{"formula": "product complex of the gas-phase silylation Sc(MeCp)3 + SiH4 → Sc(MeCp)2(SiH3) + MeCpH", "case": "singlet; MeCpH: 1-methylcyclopentadiene", "xc": "ωB97X-D3(BJ)", "H-C distance (bond that the reaction forms) [Å]": 1.10, "H-C Mayer bond order (bond that the reaction forms)": 0.90}
{"formula": "ruthenium (0001) surface with an ordered (2×2) oxygen adlayer in hcp hollows at 1/4 monolayer coverage", "case": "reaction H2 → H* + H* (on the surface's metal atoms), 1.01 nm² cell", "xc": "RPBE//r2SCAN+rVV10", "remark": "not checked against measurements", "reaction energy (from the separated reactants to the adsorbed products, with the surface annealed) [eV]": -0.36}
{"formula": "Si(001)-(2×1)-H surface, one C atom located just below the surface reaction site", "case": "reaction Ge2H6(g) + H* → GeH3* + GeH4(g) (exchange with a surface group; the molecule's Ge atom gives one of its own H atoms to the leaving group, and takes the surface's) at a surface Si atom, 2.36 nm² cell", "xc": "transition-state theory on r2SCAN+rVV10", "remark": "not checked against measurements", "log10 of the rate constant of crossing the barrier in s⁻¹ (from the adsorbed state, 800 °C)": 6.5}
{"formula": "amorphous InGaZnO4 of low density (5.24 g/cm³)", "case": "In atom (neighbours O at 2.08, 2.12, 2.16, 2.16 and 2.22 Å; nearest metal Ga at 2.89 Å; 4.59 Å from the defect) at an O vacancy (charge +1; the missing O was bonded to 1 In and 2 Zn; nearest metals Zn at 2.0 Å, In at 2.2 Å, Zn at 2.9 Å, Ga at 3.1 Å and Ga at 3.3 Å)", "xc": "DFT (r2SCAN)", "remark": "a learned potential made the glass; it may ionize in a larger cell; this form is never the stable one in HSE06", "net s spin on the atom (in its PAW sphere) [electrons]": 0.017, "net p spin on the atom (in its PAW sphere) [electrons]": 0.004, "net d spin on the atom (in its PAW sphere) [electrons]": 0.000}
{"formula": "amorphous In-Ga-Zn-O (In:Ga:Zn = 1:2:1)", "case": "In atom (bonded to 6 O; 3.93 Å from the defect) at interstitial H (charge -1; as a hydroxyl; nearest metals Zn at 2.4 Å, Ga at 2.5 Å, Zn at 2.6 Å, Ga at 2.7 Å and Zn at 2.7 Å)", "xc": "HSE06 on r2SCAN geometries", "remark": "such values missed their lab check, which had only other elements; a learned potential made the glass; it may ionize in a larger cell; metals trap two of the electrons, and in HSE06 such forms are almost never as stable as charge +1; the sign means little, as η is near 1", "quadrupole coupling C_Q of ¹¹⁵In [MHz]": 122}
{"formula": "the third transition state in the aqueous cleavage of the Si-Si bond of Si(OH)F-Si on an edge of a ten-atom cage cut from silicon and capped with H, as on a (100) face (a cluster model of silicon) by F⁻", "case": "3 further explicit waters, etchant at 1 mol/L, associative path; at this point: H transfer", "xc": "B3LYP-D4/C-PCM", "Si-Si distance (bond to the leaving group) [Å]": 4.139, "magnitude of the imaginary frequency [cm-1]": 685}
{"formula": "Cl at the Σ9 (114)[1-10] symmetric tilt grain boundary in fcc Cu", "case": "0.92 solute atoms per nm²", "xc": "RPBE", "remark": "the same calculation in r2SCAN missed its lab check; a lower structure may exist", "segregation energy from its most stable site in bulk Cu (negative if bound) (most stable site) [eV]": -0.49}
{"formula": "gaseous MoF5(OiPr)", "xc": "PBE0-D3(BJ)", "dipole moment [D]": 5.60, "HOMO energy [eV]": -10.07, "calculated HOMO-LUMO gap [eV]": 5.59, "zero-point energy [kJ/mol]": 290.7, "standard entropy at 298 K [J/(mol K)]": 467, "harmonic wavenumber of the strongest infrared band [cm-1]": 711}
{"formula": "reaction MoH2(EtCp)2(g) + 4 CH3CH(CH3)OH(g) → Mo(s) + 4 CH3C(CH3)O(g) + 7 C2H4(g)", "xc": "ωB97M(2) with measured sublimation enthalpies", "remark": "the same calculation in ωB97M-V missed its lab check", "reaction enthalpy at 298 K [eV]": 5.09}
{"formula": "the gas-phase reaction BiH2(tBu) → BiH2 + tBu", "xc": "ωB97M(2)//PBE0-D3(BJ)", "remark": "not checked against measurements", "bond dissociation enthalpy at 298 K [kJ/mol]": 182.2}
{"formula": "Si(001)-(2×1) with no spectator adsorbates around the reaction site", "case": "reaction GaCH3* → Ga* + CH3* (decomposition of an adsorbed fragment; the group's CH3 moves to a surface Si atom that is two bonds from its site) bridging the two atoms of one dimer (Si and Si), 2.36 nm² cell", "xc": "r2SCAN+rVV10", "remark": "not checked against measurements; the initial surface has a lower form; the surface rearranged as it relaxed", "reaction energy [eV]": -1.22}
{"formula": "amorphous Al2O3 surface at a coverage of 7.2 F atoms per nm²", "case": "F atom (bonded to C; one of 2 alike) of intact adsorbed CHF3, coverage 0.90 per nm²", "xc": "PBEsol ΔSCF on r2SCAN+rVV10 geometries", "remark": "not checked against measurements; one small patch, and a learned potential made the glass; the surface is metastable, as it has a lower form", "core-level F 1s binding-energy shift (relative to F bonded to C in gaseous CHF3) [eV]": 0.67}
{"formula": "Ti in place of one Si atom 0.6 Å below the Si-terminated hexagonal MoSi2(10-11) surface", "xc": "rev-vdW-DF2", "height of Ti above the clean surface's top atoms [Å]": -0.24, "displacement of Ti from the lattice site [Å]": 0.37, "distance from Ti to the nearest Si [Å]": 2.65, "distance from Ti to the nearest Mo [Å]": 2.75, "Bader charge of Ti [e]": 1.08, "largest displacement of a host atom [Å]": 0.09}
{"formula": "Ge(100)-(2×1):H,SH with one of each on every dimer and all SH along the same edge of the row", "case": "surface Ge atom (bonded to S and 3 Ge; 2.1 Å below the surface's top heavy atom; one of 4 alike)", "xc": "PBEsol ΔSCF on r2SCAN+rVV10 geometries", "remark": "its lab check passed, but had no case like this; a 3p hole stands in for the 3d one", "core-level Ge 3d5/2 binding energy (from the vacuum level, calibrated to one measured line) [eV]": 34.51, "core-level Ge 3d5/2 binding-energy shift (relative to the substrate's own line) [eV]": 0.33}
{"formula": "a free-standing (112) film of 8 cation layers cut from tetragonal (P42/nmc) HfO2", "case": "indexed on a 3.6 × 3.6 × 5.2 Å cell, at -1.5% biaxial strain, bare", "xc": "r2SCAN+rVV10", "remark": "not checked against measurements; it may have no barrier to the lower form; only metastable", "effective coordination number in cation layer 1 (counted from the surface, mean of both faces)": 5.3, "effective coordination number in cation layer 2 (counted from the surface, mean of both faces)": 6.2, "effective coordination number in cation layer 3 (counted from the surface, mean of both faces)": 7.1, "effective coordination number in cation layer 4 (counted from the surface, mean of both faces)": 6.3}
{"formula": "antipolar orthorhombic (Pbca) HfO2 with Si on 6.25% of the cation sites", "case": "clamped to the polar phase's (001) plane at +1% biaxial strain, in its own lowest orientation, one quasi-random Hf30Si2O64 cell", "xc": "r2SCAN+rVV10", "effective coordination number of Si": 4.3, "mean bond length of Si [Å]": 1.726, "effective coordination number of Hf": 6.7, "mean bond length of Hf [Å]": 2.138, "effective coordination number of O": 3.1, "mean bond length of O [Å]": 2.087}
{"formula": "step SiF3(N(SiH3)2) + H2O → SiF3(OH) + SiH3(NHSiH3) in aqueous medium", "case": "undissociated molecules at 1 mol/L in pure water, no explicit solvent", "xc": "DLPNO-CCSD(T)/CBS//B3LYP-D4 plus ωB97M-V/SMD solvation", "remark": "checked against only a few measurements", "Gibbs energy of reaction at 25 °C [kJ/mol]": -39.1}
{"formula": "CF4/a-SiO2 with 4.1 surface OH groups per nm²", "case": "coverage 0.69 per nm², intact", "xc": "rev-vdW-DF2//r2SCAN+rVV10", "remark": "the same calculation in r2SCAN+rVV10 missed its lab check; one small patch, and a learned potential made the glass; the surface is metastable, as it has a lower form", "adsorption energy (negative if bound) [eV]": -0.27}
{"formula": "Cl adsorption on bare β-Si3N4(10-10)", "case": "coverage 0.76 per nm²", "xc": "r2SCAN+rVV10", "remark": "not checked against measurements", "adsorption energy (negative if bound) [eV]": -4.79, "adsorption energy (against half a free Cl2 molecule) [eV]": -3.48}
{"formula": "180° ferroelectric domain wall lying in the (11-20) plane of wurtzite ZnSe", "case": "the armchair inversion boundary, at +3% biaxial strain across the polar axis", "xc": "r2SCAN+rVV10", "remark": "this method missed its lab check", "expansion across the wall [pm]": 10}
{"formula": "pristine W(110)", "case": "reaction HfCp(NMe2)3 → C11H22HfN3* + H* (by C-H scission; HfCp(NMe2)3 = (cyclopentadienyl)tris(dimethylamido)hafnium) at a full inhibitor layer of trimethoxy(propyl)silane (bound by Si(nPr)(OMe)3 → SiC5H13O2* + CH2O* + ½ H2; 2.0 per nm²), less one molecule per cell,, 1.48 nm² cell, gas at 10 Pa", "xc": "transition-state theory on r2SCAN+rVV10", "remark": "not checked against measurements; the reference layer relaxed to a lower form; with estimated vibrations", "Arrhenius activation energy of the reaction from the adsorbed state (250 °C) [eV]": 0.55, "log10 of the prefactor of the reaction from the adsorbed state in s⁻¹ (250 °C)": 13.1, "log10 of the rate constant of the reaction from the adsorbed state in s⁻¹ (250 °C)": 7.8, "log10 of the reverse rate constant in s⁻¹ (250 °C)": 1.6, "log10 of the reaction probability per collision (250 °C)": 0.0}
{"formula": "dissociation of CHF2CH2 into CHF2CH and H in the gas phase", "case": "parent molecule: 2,2-difluoroethyl radical", "xc": "B2GP-PLYP-D3(BJ)//ωB97X-D3(BJ)", "remark": "not checked against measurements", "bond dissociation energy at 0 K [eV]": 4.68}
{"formula": "gaseous NiH(acac)", "case": "name: (acetylacetonato)hydridonickel", "xc": "ωB97M-V//ωB97X-D3(BJ)", "remark": "the singlet is spin-contaminated, so the true gap may differ much", "electronic energy of the singlet relative to the triplet [eV]": 0.32}
{"formula": "gas-phase dissociative ionization e⁻ + ZnH(OSiMe3) → Zn(OSiMe3) + H⁺ + 2 e⁻", "xc": "B2GP-PLYP-D3(BJ)//ωB97X-D3(BJ)", "remark": "not checked against measurements", "thermochemical threshold energy at 0 K [eV]": 16.98}
{"formula": "one adsorbed Rh atom at a B-type step (triangular microfacet) of Rh(111) with an alternating Rh–Sb step edge", "xc": "transition-state theory on PBEsol", "remark": "the same calculation in r2SCAN+rVV10 missed its lab check on barriers; the adatom is metastable, as it's lower once it enters or rearranges the surface; the added element's arrangement is assumed", "rate per path of descending the step by a hop (25 °C) [s⁻¹]": 0.11, "rate per path of descending the step by a hop (100 °C) [s⁻¹]": 45, "rate per path of descending the step by a hop (250 °C) [s⁻¹]": 45000, "rate per path of descending the step by a hop (400 °C) [s⁻¹]": 2e+06}
{"formula": "bare TiN(100) surface", "case": "reaction HfCl4 → HfCl4* (between the inhibitors) at a full inhibitor layer of acetylacetone (enol) (bound by Hacac → C5H7O2* + ½ H2; 3.4 per nm²), less one molecule per cell,, 1.78 nm² cell", "xc": "r2SCAN+rVV10", "remark": "not checked against measurements", "reaction energy (from the separated reactants to the adsorbed products) [eV]": -2.33}
{"formula": "a single W adatom on bare InP(110)", "case": "including any reaction with the surface", "xc": "r2SCAN+rVV10", "remark": "this method missed its lab check; it reacts with the surface, and a lower structure may well be missing", "binding energy against the free atom (positive if bound) [eV]": 5.29}
{"formula": "B3 AlAs", "case": "selenium at the arsenic position (Se_As), charge +1, no free-carrier scattering, 1e20 defects/cm³", "xc": "HSE06 (partly with r2SCAN force constants) + T-matrix and Boltzmann transport", "remark": "the same calculation in r2SCAN missed its lab check on dopants that give free carriers; the defect's scattering is probably a little low; the change in the bonds probably reaches beyond the atoms calculated", "mean phonon-defect scattering rate (0.5 THz) [ns⁻¹]": 0.00060, "mean phonon-defect scattering rate (1 THz) [ns⁻¹]": 0.011, "mean phonon-defect scattering rate (1.5 THz) [ns⁻¹]": 0.076, "mean phonon-defect scattering rate (2 THz) [ns⁻¹]": 0.45, "mean phonon-defect scattering rate (3 THz) [ns⁻¹]": 4.2, "mean phonon-defect scattering rate (4 THz) [ns⁻¹]": 2.5}
{"formula": "elementary step *SiHOC(CH3)(CHC(CH3)(O)) → *SiOC(CH3)(CHC(CH3)(O)) + *H over Ru/Si-terminated RuSi(110) (CsCl type)", "xc": "r2SCAN+rVV10//rev-vdW-DF2", "remark": "not checked against measurements", "reaction energy (each species adsorbed separately) [eV]": 0.25}
{"formula": "V atom dissolved interstitially in amorphous W2N", "case": "relaxed from the largest voids, mean over sites", "xc": "DFT (r2SCAN)", "remark": "this method missed its lab check; a learned potential made the glass; the glass settled further at some sites; single hops understate the barrier to diffusion", "barrier of the easiest single hop [eV]": 1.11, "solution energy at the easiest hop's saddle (against bulk V) [eV]": 0.20}
{"formula": "am-In2O3", "case": "O atom (neighbours In at 2.06 Å (which has 5 O), In at 2.17 Å (5 O), In at 2.23 Å (5 O), In at 2.45 Å (6 O)), defect-free, quenched sample 2, 1 eV broadening, energy scale calibrated to ZnO's measured peak", "xc": "r2SCAN with half a core hole", "remark": "such values missed their lab check; a learned potential made the glass", "onset of the O K-edge absorption (where the cross-section reaches 0.25 Mb) [eV]": 531.27, "centroid of the O K-edge absorption (over 528 to 548 eV) [eV]": 538.22, "peak energy of the O K-edge absorption (1st of 3 peaks) [eV]": 533.3, "peak energy of the O K-edge absorption (2nd of 3 peaks) [eV]": 537.2, "peak energy of the O K-edge absorption (3rd of 3 peaks) [eV]": 544.6}
{"formula": "CCO on Ni(111)", "xc": "rev-vdW-DF2", "shortest bond from adsorbate C to surface Ni [Å]": 1.89, "C-C bond length within the adsorbate [Å]": 1.33, "C-O bond length within the adsorbate [Å]": 1.17}